Computed values

According to HSE06 ΔSCF on r2SCAN geometries, a defect pair of a H interstitial defect and a substitutional C atom in alpha-germanium (at the measured lattice, charge -1, atom: Ge with 1 C at 2.05 Å and 3 Ge at 2.46 to 2.50 Å, 2.0 Å from the defect) (remark: such values missed their lab check; one k-point can split like atoms by about 0.3 eV) has a Ge 2p core-level shift (CLS) referenced to the ideal bulk crystal of 0.07 eV.